Simulation summary

Within GFN1-xTB (tight binding), Ga₅AlN₆ (space group P3m1) is found to have a cell volume per atom of 12.9 Å³/atom.

Within GGA-PBEsol, tetragonal Mn₃Ga (uniaxial strain ε = +1% along [100]) is found to have a cell volume per atom of 12.1 Å³/atom.